{"compound": "TiNH", "space_group": "F-43m", "system": "on the lattice of ZrNH", "method": "B1WC", "remark": "without LO-TO splitting", "ω_max(Γ) [cm^-1]": 861}
{"compound": "rocksalt TiC", "space_group": "Fm3̄m, cubic", "system": "uniaxial [001] strain of -1.5%", "method": "PET-MAD-S 1.6 (machine-learned potential)", "remark": "without LO-TO splitting", "ω_max(Γ) [cm^-1]": 512}
{"compound": "PtPd₂In", "space_group": "P4/mmm, tetragonal", "method": "PET-MAD-S 1.6 (machine-learned potential)", "remark": "without LO-TO splitting", "ω_max(Γ) [cm^-1]": 193}
{"compound": "ZnSnSb₂", "space_group": "I4̄2d, tetragonal", "system": "biaxially strained by +1.5% in the (110) plane", "method": "SevenNet-0+D3(BJ) (machine-learned potential)", "remark": "without LO-TO splitting", "ω_max(Γ) [cm^-1]": 190}